Formula	Symmetry	Functional	Calculated band gap [eV]
trigonal LaSc3O6	P3m1, trigonal	GGA-PBE	3.3